Calculated properties

DFT-HSE06 gives Al on La's site in hexagonal La2O3 (P-3m1) (charge -1, spin 1/2, about Cs symmetry, nucleus: La with 7 O at 2.34 to 2.77 Å, 4.09 Å from the atom with the most spin, mean of 2 alike) (remark: hardly checked against measurements for such a metal; the cell is far too small for this state; the orbital term is left out, and may be large; the isotropic part lacks core polarization) a ¹³⁹La A-tensor principal component (smallest in magnitude) of 12.4 MHz, a lanthanum-139 principal hyperfine constant A2 (second largest in magnitude) of 12.9 MHz and a largest-magnitude principal value of the HFC tensor A(¹³⁹La) of 13.3 MHz.